Simulation summary

According to ωB97M-V/SMD//B3LYP-D4, Hf-O bond breaking by HBr(aq) in HfO2 modeled as a Hf(OH)3-OHf(OH)3 cluster (via initial addition of the incoming ligand to the metal, 1 M etchant as a preformed complex, 3 added explicit waters) (remark: this method missed its lab check; includes the metal's uptake of water; the metal may hold too few waters; forms with a further bridge, which can be much lower, were left out) has a Gibbs energy of the reactant complex relative to the separated reactants (25 °C) of -114.4 kJ/mol, a Gibbs energy of the first transition state relative to the separated reactants (Hf-Br forms, 25 °C) of -92.4 kJ/mol, a Gibbs energy of the intermediate relative to the separated reactants (with the bond whole and a new group other than water on the metal, 25 °C) of -136.5 kJ/mol, a Gibbs energy of the second transition state relative to the separated reactants (Hf-O breaks, 25 °C) of -77.8 kJ/mol and a Gibbs energy of the product complex relative to the separated reactants (25 °C) of -95.0 kJ/mol.
At the r2SCAN-D4/SMD//B3LYP-D4 level, Si–N bond cleavage by aqueous OH⁻ in the silicon nitride cluster model Si(NH2)2(OH)-NH2 (3 added explicit waters, c(etchant) = 1 mol/L, along the associative path) (remark: this method missed its lab check) shows a Gibbs energy of the reactant complex relative to the separated reactants (25 °C) of 0.3 kJ/mol, a Gibbs energy of the first transition state relative to the separated reactants (Si-O forms and H transfer, 25 °C) of 60.4 kJ/mol, a Gibbs energy of the first intermediate relative to the separated reactants (adduct, 25 °C) of 27.1 kJ/mol, a Gibbs energy of the second transition state relative to the separated reactants (H transfer, 25 °C) of 30.4 kJ/mol, a Gibbs energy of the second intermediate relative to the separated reactants (adduct, 25 °C) of 10.4 kJ/mol and a Gibbs energy of the third transition state relative to the separated reactants (Si-N breaks, 25 °C) of 12.7 kJ/mol.
According to r2SCAN-D4/SMD//B3LYP-D4, the aqueous cleavage of the Si-Ge bond of SiH(GeH3)(SiH3)-GeH3 (a cluster model of SiGe) by OH⁻ (3 further explicit waters, etchant at 1 mol/L, direct path with no adduct) (remark: this method missed its lab check) has a Gibbs energy of the reactant complex relative to the separated reactants (25 °C) of 28.3 kJ/mol, a Gibbs energy of the first transition state relative to the separated reactants (Si-O forms, Si-Ge breaks and H transfer, 25 °C) of 66.8 kJ/mol, a Gibbs energy of the intermediate relative to the separated reactants (with the bond broken and a new group on the center, 25 °C) of 26.9 kJ/mol, a Gibbs energy of the second transition state relative to the separated reactants (H transfer, 25 °C) of 23.9 kJ/mol and a Gibbs energy of the product complex relative to the separated reactants (25 °C) of -40.5 kJ/mol.
According to r2SCAN-D4/SMD//B3LYP-D4, the aqueous cleavage of the Si-N bond of Si(NH2)2-NH in the ring Si(NH2)2NH(SiH2NH)2 (a cluster model of silicon nitride) by water (model with 3 extra explicit waters, reacting associatively in pure water) (remark: this method missed its lab check) has a Gibbs energy of the reactant complex relative to the separated reactants (25 °C) of 6.7 kJ/mol, a Gibbs energy of the first transition state relative to the separated reactants (Si-O forms, 25 °C) of 67.1 kJ/mol, a Gibbs energy of the first intermediate relative to the separated reactants (adduct, 25 °C) of -5.1 kJ/mol, a Gibbs energy of the second transition state relative to the separated reactants (H transfer, 25 °C) of 18.7 kJ/mol, a Gibbs energy of the second intermediate relative to the separated reactants (adduct, 25 °C) of 21.0 kJ/mol and a Gibbs energy of the product complex relative to the separated reactants (25 °C) of -53.4 kJ/mol.